Simulation summary

Formula, Space group, Method, Result
Zn5SeTe4, "I-4, tetragonal", evGW0@r2SCAN, calculated minimum direct band gap 2.475 eV; median of the energy distribution of optical transitions 5.735 eV
TlScTe2O8, "P-3m1, trigonal", MS0, calculated minimum direct band gap 3.565 eV